First-principles data

MACE-MPA-0 (machine-learned potential) run on Ti2MnFeCu2Al2 (P-4m2) finished: volume = 13 Å³ per atom
Stillinger-Weber (force field) run on rhombohedral Cd5Zn2Te7 (R3m, #160) (remark: without LO-TO splitting) finished: highest zone-center phonon frequency = 262 cm⁻¹
r2SCAN meta-GGA run on orthorhombic TaNbNi2Si2 (Pmn21, #31), P = 16 GPa finished: theoretical band gap = 0.0 eV
HSE06 hybrid DFT run on trigonal NbNi2Pt3Al2 (P3m1, #156) (remark: doubtful: it includes the strain energy of another functional's geometry) finished: formation energy = -0.7 eV per atom
r2SCAN+rVV10 run on hexagonal Sc6RuSe2 (P-62m, #189), P = 6 GPa finished: density of states within about 0.2 eV of the Fermi level = 0.863 states/eV per atom
MACE-MPA-0 (machine-learned potential) run on UNi5 (F-43m) finished: lowest optical phonon at the zone centre (negative if imaginary) = 57.33 cm⁻¹
DFT (PBEsol) run on tetragonal Mo2Co4PtGeSi4 (I4mm, #107) finished: volume = 12 Å³ per atom
SCAN+rVV10 run on ScCsSe2 (R-3m) finished: mean electron effective mass = 0.54 electron masses
DFT-LDA run on tetragonal Mo2Ag2CoAl3 (P4mm, #99) finished: density of states within about 0.2 eV of the Fermi level = 0.821 states/eV per atom, spin polarisation near the Fermi level = -5.18 %, largest spin moment on one atom = 1.167 μB
r2SCAN meta-GGA run on AuMnO2 (R-3m) finished: net magnetic moment = 1.0 μB per atom
DD-RSH-CAM run on trigonal AlPSiS (P3m1, #156) finished: theoretical smallest direct gap = 3.029 eV
HSE06+D3 run on monoclinic C5H4N2O2 (P21/m, #11), -2% uniaxial strain parallel to [010] (remark: doubtful) finished: mean electron effective mass = 2.75 electron masses
PET-OMat-S (machine-learned potential) run on tetragonal Y2OsPt3Si4 (P-4m2, #115), (001) biaxial strain, ε = -2.4% finished: volume = 17 Å³ per atom
WC run on tetragonal NbPdAg (I4mm, #107) finished: theoretical band gap = 0.0 eV
SCAN run on Mg2NiCd (Fm-3m) finished: density of states within about 0.2 eV of the Fermi level = 0.379 states/eV per atom, mean Fermi velocity = 8.696 10⁵ m/s
TASK run on Al3Mo2Cu (P4/mmm), +2% biaxial strain in the (001) plane, other dimensions held finished: density of states within about 0.2 eV of the Fermi level = 0.468 states/eV per atom
mBEEF run on tetragonal Mn3Pt (P-4m2, #115), +1.6% uniaxial strain parallel to [100] finished: net magnetic moment = 0.0 μB per atom
optPBE-vdW run on Na2PtS2 (Immm), +0.8% uniaxial strain along [010] finished: volume = 20 Å³ per atom
HSE06 hybrid DFT run on monoclinic ZnInSiN3 (Cc, #9), constrained to the ZnInGeN3 lattice finished: theoretical band gap = 2.5 eV
optB88-vdW run on hexagonal NbS (P-6m2, #187), (0001) biaxial strain, ε = +2.25% finished: theoretical band gap = 0.0 eV
GAM run on trigonal In2AlN2As (P3m1, #156), (0001) biaxial strain, ε = +2% finished: theoretical band gap = 0.0 eV
TASK run on tetragonal CrCo7 (P4/mmm, #123), (001) biaxial strain, ε = -1.5% finished: net magnetic moment = 1.9 μB per atom
DFT (PBEsol) run on orthorhombic GdCoPbSi2 (Fmm2, #42) finished: density of states within about 0.4 eV of the Fermi level = 0.702 states/eV per atom, spin polarisation near the Fermi level = -48.45 %, largest spin moment on one atom = 6.923 μB
TPSS run on SiC (P3m1) (remark: doubtful: it includes the strain energy of another functional's geometry) finished: formation energy = 0.4 eV per atom [lab value: SiC (β, cubic, F-43m): formation enthalpy = -65.3 kJ/mol (298 K)]